DFT results

We ran HSE06@PBE on orthorhombic AlGaInSb<sub>3</sub> (100) (Imm2) (slab thickness = 8.9 Å) and found that its electron affinity is 3.70 eV. We ran vdW-DF-cx on a freestanding sheet of monoclinic ordered GeSe<sub>0.5</sub>Te<sub>0.5</sub> (P2<sub>1</sub>/m) (layer count 1) and found that its electron affinity is 3.72 eV. When the (010) surface of In2ScAlN4 (Cm) (8.6 Å film) is calculated with HSEsol, the electron affinity is 3.44 eV. We ran PBE+D3 on a (11-20)-oriented film of GaInNAs (film thickness ~8 Å, plane indexed on the ordered lattice) and found that its electron affinity is 4.53 eV. We ran PBE+rVV10L on a freestanding sheet of rhombohedral Pt<sub>2</sub>PBr (R3m) (3-layer-thick film) (remark: doubtful) and found that its electron affinity is 5.46 eV. We ran rSCAN on a sheet of WSSe (P-3m1) (3 layers) (remark: doubtful) and found that its electron affinity is 4.42 eV. When a 2D form of aluminum chloride (C2/m, No. 12) (4L) is calculated with PBE+D3(BJ), the electron affinity is 2.58 eV. When the (010) surface of ScInN2 (C2/m) (6.5 Å film) is calculated with r²SCAN, the electron affinity is 3.89 eV.